Calculated properties

We ran r2SCAN+rVV10 on InLaF<sub>6</sub> (space group #11) and found that its mass per unit volume is 5.28 g/cm³ and its E<sub>coh</sub> is 5.17 eV atom⁻¹.
When Ga<sub>3</sub>AuBa (space group #107) is calculated with r²SCAN, the mass per unit volume is 7.98 g/cm³, the E<sub>coh</sub> is 3.38 eV atom⁻¹ and the density of states at the Fermi level is 0.40 per eV per atom.
We ran r2SCAN+rVV10 on ThAgKCl<sub>6</sub> (space group #147) and found that its mass per unit volume is 4.46 g/cm³, its energy above the convex hull of competing phases is -21 meV/atom and its E<sub>coh</sub> is 4.16 eV atom⁻¹.
When Re2AlSi3 (space group Amm2) is calculated with r²SCAN, the mass per unit volume is 10.12 g/cm³, the energy above the convex hull of competing phases is 121 meV/atom, the E<sub>coh</sub> is 5.78 eV atom⁻¹ and the density of states at the Fermi level is 0.32 per eV per atom.
When GdCs<sub>5</sub>O<sub>4</sub> (space group #36) is calculated with r²SCAN, the mass per unit volume is 4.98 g/cm³, the energy above the convex hull of competing phases is -2 meV/atom and the E<sub>coh</sub> is 3.67 eV atom⁻¹.
We ran r²SCAN on TbNiGa2 (space group Cmcm, No. 63) and found that its mass per unit volume is 8.64 g/cm³, its energy above the convex hull of competing phases is 14 meV/atom and its density of states at the Fermi level is 0.37 per eV per atom.
When full-Heusler TiCo<sub>2</sub>Ge is calculated with r²SCAN, the mass per unit volume is 8.10 g/cm³, the energy above the convex hull of competing phases is -51 meV/atom, the E<sub>coh</sub> is 4.99 eV atom⁻¹ and the density of states at the Fermi level is 0.20 per eV per atom.
We ran r2SCAN+rVV10 on PdBa<sub>3</sub>O (space group #62) and found that its mass per unit volume is 6.05 g/cm³, its energy above the convex hull of competing phases is 30 meV/atom, its E<sub>coh</sub> is 4.15 eV atom⁻¹ and its density of states at the Fermi level is 0.53 per eV per atom.
We ran r2SCAN+rVV10 on HfGeO<sub>4</sub> (space group #88) and found that its mass per unit volume is 8.50 g/cm³ and its E<sub>coh</sub> is 6.59 eV atom⁻¹.
When PrPtP (space group P-6m2) is calculated with r²SCAN, the mass per unit volume is 9.80 g/cm³, the energy above the convex hull of competing phases is -97 meV/atom and the density of states at the Fermi level is 0.50 per eV per atom.
When spinel ZnGa2O4 (space group Fd-3m) is calculated with r²SCAN, the mass per unit volume is 6.18 g/cm³, the energy above the convex hull of competing phases is -54 meV/atom and the E<sub>coh</sub> is 4.66 eV atom⁻¹. Experiment gives it a density of 6.1544 g/cm³.
We ran r²SCAN on Cu<sub>4</sub>Y<sub>3</sub>Si<sub>4</sub> (space group #71) and found that its mass per unit volume is 5.71 g/cm³, its energy above the convex hull of competing phases is 13 meV/atom, its E<sub>coh</sub> is 4.91 eV atom⁻¹ and its density of states at the Fermi level is 0.20 per eV per atom.
When Pt3In8 (space group Pm-3m) is calculated with r2SCAN+rVV10, the mass per unit volume is 9.98 g/cm³, the energy above the convex hull of competing phases is 43 meV/atom, the E<sub>coh</sub> is 4.03 eV atom⁻¹ and the density of states at the Fermi level is 0.39 per eV per atom.
When NaGaAlF7 (space group Imma) is calculated with r²SCAN, the mass per unit volume is 3.34 g/cm³, the energy above the convex hull of competing phases is 17 meV/atom and the E<sub>coh</sub> is 4.68 eV atom⁻¹.
When B2 PtSc (space group #221) is calculated with r2SCAN+rVV10, the mass per unit volume is 11.37 g/cm³, the E<sub>coh</sub> is 6.46 eV atom⁻¹ and the density of states at the Fermi level is 0.54 per eV per atom.
We ran r²SCAN on Sn<sub>2</sub>NiNb<sub>4</sub>Si (space group #140) and found that its mass per unit volume is 8.42 g/cm³, its energy above the convex hull of competing phases is 20 meV/atom, its E<sub>coh</sub> is 5.60 eV atom⁻¹ and its density of states at the Fermi level is 0.40 per eV per atom.